First-principles data

partially I-substituted Si(100)-(2×1):H (one H per dimer atom, 1.7 H nm⁻² exchanged for I), removal of one surface atom as SiI2(g), 1.18 nm² surface cell | r2SCAN+rVV10 (remark: not checked against measurements; an upper bound) | removal energy (at the easiest site found, with any ligands taken from the surface) 6.14 eV
bare Cu(110) following fluorine adsorption, 2.8 × 10¹⁴ cm⁻² F added, removal of one surface atom as CuF2(g), 0.72 nm² surface cell | rev-vdW-DF2//r2SCAN+rVV10 (remark: not checked against measurements; an upper bound) | removal energy (at the easiest site found, with any ligands taken from the surface) 4.08 eV